Computed values

V4O3F9 (P1); r²SCAN+U; electron density-of-states effective mass: 4.1 m_e; effective DOS N$_{c}$ (T = 300 K): 2.1e+20 cm^-3; separation between the lowest conduction band and the next one of the same spin: 0.42 eV; absolute energy difference between the majority- and minority-spin conduction band edges: 0.40 eV; hole mass: 4.9 m_e; hole density-of-states effective mass: 5.8 m_e